DFT results

Compound  Space group  System  Functional  Remark  Result
amorphous indium gallium zinc oxide with an atomic ratio of In:Ga:Zn = 1:3:6  -  Zn atom (bonded to 4 O; 3.45 Å from the defect) at an O vacancy holding one H (charge -1; as H on metal; the missing O was bonded to 1 Ga and 3 Zn; nearest metals Ga at 1.8 Å, Zn at 2.0 Å, Zn at 2.0 Å, Zn at 2.6 Å and In at 3.3 Å)  LAK on r2SCAN geometries  such values missed their lab check; a learned potential made the glass; it may ionize in a larger cell; metals trap two of the electrons, and in HSE06 such forms are almost never as stable as charge +1  nuclear quadrupole coupling constant C_Q of ⁶⁷Zn 23.3 MHz
(010) surface of NiSi (indexed in Pnma with b as the shortest axis), initially clean, following adsorption of 7.1 sulfur atoms per nm²  -  removal of one surface atom as SiS(g), 1.13 nm² supercell  rev-vdW-DF2//r2SCAN+rVV10  not checked against measurements; a rebuilt layer, which a real surface needn't reach; an upper bound; the starting surface has a lower form  lowest removal energy found among the sites, with any ligands supplied by the surface 3.56 eV
RuCl3–Cl bond-breaking step RuCl4* → RuCl3* + Cl* on Al-terminated RuAl(100) with 4.7 C2H5 nm⁻² preadsorbed  -  1.07 nm² cell  harmonic transition-state theory on optB88-vdW//rev-vdW-DF2  the same calculation in rev-vdW-DF2 missed its lab check on clean surfaces' barriers; the barrier may be too high, as the path starts above the reactants' lowest state; the layer rearranges into a higher form than its reference, and a lower one may exist; may be too fast, as any rise to the separated fragments isn't counted  log10(reaction probability per collision from the gas) at 300 °C, site blocking by the layer ignored 0.0
bixbyite In2O3  Ia-3  As on O's site, net spin 0 μB at charge +3 and 1 μB at charge +2, in a metastable form at charge +3  r2SCAN  it has rearranged away from the named sites; a lower electronic state was found; one charge is never the lowest (negative U); one vibration describes it poorly; the host also self-traps holes; from an extrapolated curve; such barriers missed their lab check, and real ones can be far lower  nonradiative hole capture barrier in the Marcus approximation, charge state +2 before capture 0.03 eV